| Formula | Symmetry | System | Functional | Smallest-magnitude principal component of the carbon-13 HFC tensor [MHz] | Middle principal component of the carbon-13 HFC tensor (ordered by magnitude) [MHz] | Largest-magnitude principal value of the ¹³C hyperfine tensor [MHz] | Part of the ¹³C hyperfine constant a_iso due to core-electron spin polarization [MHz] |
|---|---|---|---|---|---|---|---|
| 4H-silicon carbide | - | Ga_Si–Ga_Si complex, 4H polytype, charge -1, spin 1/2, on the hexagonal site of Si and the hexagonal site of Si, about Cs symmetry, nucleus: C with 4 Si at 1.88 to 1.89 Å, 6.15 Å from the atom with the most spin, mean of 2 alike | HSE06 hybrid DFT | 2.23 | 2.30 | 9.62 | -2.67 |
| C | Fd-3m | In on C's site, charge 0, spin 1/2, about C3v symmetry, nucleus: C with 4 C at 1.52 to 1.54 Å, 3.66 Å from the atom with the most spin, mean of 3 alike | HSE06 hybrid DFT | 4.94 | 5.06 | 10.0 | -1.35 |